First-principles data

An O atom (bonded to 3 In and 1 Ga; 3.53 Å from the defect) at interstitial H (charge +1; as a hydroxyl; nearest metals Ga at 2.5 Å, Zn at 2.7 Å, In at 2.9 Å, Ga at 3.0 Å and In at 3.0 Å) in amorphous InGaZnO4 of low density (5.24 g/cm³) was studied in DFT (r2SCAN) (remark: such values missed their lab check; a learned potential made the glass), where its NQCC C_Q for ¹⁷O equals -2.63 MHz and its quadrupole asymmetry parameter η equals 0.67.